Computed values

TM gives Ti2W4CN5 [P3m1] (remark: doubtful: it includes the strain energy of another functional's geometry) an enthalpy of formation of -0.65 eV/atom.